DFT results

MoCl5(ads) → MoCl4(ads) + Cl(ads) on Mo(110) at a H precoverage of 5.3 nm⁻², 1.12 nm² of surface per periodic cell
functional: r2SCAN+rVV10//rev-vdW-DF2
remark: the same calculation in rev-vdW-DF2 missed its lab check on clean surfaces' barriers; it may split as it lands; further bonds break past the saddle
activation barrier from the adsorbed reactant: 0.02 eV